Computed values

compound	space group	functional	largest local magnetic moment (spin contribution) [Bohr magnetons]
HoH2O2Cl	P21/m	HLE17	3.719